Simulation summary

With r²SCAN molecular dynamics, we obtain for the recoil ejection of C from the surface of free sheet of graphene (kick 25° from the outward normal at a random open azimuth to the C atom, which has 3 C-C bonds to the surface and is outermost, 3.91 nm² cell at 0 K, one trajectory after a recoil of 22.07 eV) a mag. moment on the C (atomic spheres, 3.43 fs) of 0.00 μB, a mag. moment on the C (atomic spheres, 6.77 fs) of 0.00 μB, a mag. moment on the C (atomic spheres, 10.79 fs) of 0.25 μB, a mag. moment on the C (atomic spheres, 14.86 fs) of 0.50 μB, a mag. moment on the C (atomic spheres, 20.75 fs) of 0.76 μB and a mag. moment on the C (atomic spheres, 27.84 fs) of 0.92 μB.